{"compound": "an extra Br atom in amorphous Ru50Ta50", "system": "in one cell, at the highest saddle of the easiest endless path, with nearby atoms Ru 2.33, Ta 2.39, Ta 2.50, Ru 2.61, Ru 2.71, Ta 2.74, Ta 2.77, Ta 2.85 Å away", "method": "r2SCAN", "remark": "a learned potential made the glass; no mode is imaginary here, as the unstable one also moves the host", "lowest of the three Br vibrational frequencies with host atoms fixed [1/cm]": 67, "second-highest of the three vibrational frequencies of Br in the frozen host [1/cm]": 190, "vibration frequency of the stiffest of the three bromine modes in a static host [1/cm]": 313}
{"compound": "additional Br atom in a-WSi2", "system": "in one cell, at the most stable site, with nearby atoms W 2.50, W 2.57, Si 2.77 Å away", "method": "r2SCAN", "remark": "a most stable site has a host atom moved to another place, and a lower one may have been missed; a learned potential made the glass", "lowest of the three Br vibrational frequencies with host atoms fixed [1/cm]": 140, "second-highest of the three vibrational frequencies of Br in the frozen host [1/cm]": 186, "vibration frequency of the stiffest of the three bromine modes in a static host [1/cm]": 211}